Calculated properties

## isolated Se adatom on an unsupported 1T-ZrSe₂ monolayer
r²SCAN+rVV10 + SOC results
remark: such values missed their lab check
(2+/0) charge transition level above the VBM: -0.50 eV
(2+/0) charge transition level below the CBM: 1.19 eV
(+2/0) transition level referenced to vacuum: -6.34 eV
(0/2-) charge transition level above the VBM: 0.86 eV
(0/2-) charge transition level below the CBM: -0.17 eV
(0/-2) transition level referenced to vacuum: -4.97 eV

## baddeleyite-type HfO₂, Ir-on-Hf substitution
HSE06 results
remark: spin-orbit coupling matters here, and is left out; less sure for a partly filled d or f shell; a charge may not be stable; the carriers may be the host's own; the host's gap may be too narrow
(3+/2+) charge transition level above the VBM: 0.06 eV
(3+/2+) charge transition level below the CBM: 5.63 eV

## Hf_W with an adjacent Se vacancy in freestanding single-layer 2H-WSe₂
r²SCAN+rVV10 results
remark: such values missed their lab check
(-/2-) charge transition level above the VBM: 1.44 eV
(-/2-) charge transition level below the CBM: 0.26 eV
(-1/-2) transition level referenced to vacuum: -3.90 eV

## AlN, complex formed by an Y-on-Al substitution and the Al vacancy, spin magnetic moments of 3 and 2 μB in charge states 0 and -1, respectively
HISS results
remark: the spin is unsure; this method missed its lab check
(0/-) charge transition level above the VBM: 2.23 eV
(0/-) charge transition level below the CBM: 4.39 eV